DFT results

aluminum-doped tetragonal ZrO2 (space group P42/nmc) with Al on 12.5% of its cation sites and compensating vacancies on 3.12% of its O sites, clamped to the polar phase's (111) plane at +2% biaxial strain, in its own lowest orientation, one quasi-random Zr28Al4O62 cell / r2SCAN+rVV10 (remark: not checked against measurements; the tetragonal cell is distorted, and is tetragonal only on average) / pseudocubic short-axis length: 5.081 Å / length of the middle pseudocubic axis: 5.105 Å / longest pseudocubic lattice parameter: 5.230 Å
tetragonal (P42/nmc) ZrO2 with Sc on 12.5% of the cation sites and compensating vacancies on 3.12% of the O sites, clamped to the polar phase's (111) plane at 0% biaxial strain, in its own lowest orientation, one quasi-random Zr28Sc4O62 cell / r2SCAN+rVV10 (remark: not checked against measurements) / pseudocubic short-axis length: 5.077 Å / length of the middle pseudocubic axis: 5.080 Å / longest pseudocubic lattice parameter: 5.167 Å